O-precovered Ru(0001) (θ = 0.25 ML, hcp hollows, 2×2 structure), reaction Ru(EtCp)2 → C14H17Ru* + H* (by C-H scission, with the H going to the surface's O; Ru(EtCp)2 = bis(ethylcyclopentadienyl)ruthenium), surface cell area 1.01 nm² / optB88-vdW//r²SCAN+rVV10 (remark: not checked against measurements) / ΔE_r for forming the adsorbed products from the non-interacting reactants, with the surface annealed -1.26 eV